[LDA] Ag₂GeS₂Se₂Zn (space group Fmm2, #42): lowest optical phonon at the zone centre (negative if imaginary) = 39.19 cm⁻¹
[HSE06] NaAcPb2Se3S (space group Immm) (remark: doubtful: it includes the strain energy of another functional's geometry): energy of mixing from NaAcPb2S4 and NaAcPb2Se4 in the I4/mmm structure = 2.573 meV/atom